Calculated properties

compound	symmetry	system	theory	result
ordered Zr0.75Ti0.25C	No. 221	-	LAK	D(E) averaged from about 0.2 eV below to about 0.2 eV above E_F 0.103 states/eV per atom
HfN2W	No. 164	-	DFT (PBE)	D(E) averaged from about 0.2 eV below to about 0.2 eV above E_F 0.219 states/eV per atom; mean Fermi speed 4.075 10⁵ m/s
NiSb2	Pnnm	-0.8% biaxial strain in the (010) plane	r2SCAN+rVV10	D(E) averaged from about 0.2 eV below to about 0.2 eV above E_F 0.386 states/eV per atom
Co3FeMnPt3	No. 99	-	DFT (PBE)	D(E) averaged from about 0.2 eV below to about 0.2 eV above E_F 1.074 states/eV per atom; DOS spin polarization near E_F -6.26 %; largest local magnetic moment (spin contribution) 2.881 μB